Simulation summary

At the HSE06 level, a neutral Mn vacancy in Mn2FeInN (P4/mmm) (30-atom cell) shows a D(E) averaged from about 0.4 eV below to about 0.4 eV above E_F of 0.289 states/eV per atom, a spin polarization P close to the Fermi level of -17.99 %, a M_tot per cell of 57.19 μB and a largest atomic spin magnetic moment of 3.689 μB.

At the LDA level, tetragonal AuCu2 (I4/mmm) (remark: doubtful: it includes the strain energy of another functional's geometry) shows a formation energy from the elements of -0.01 eV per atom.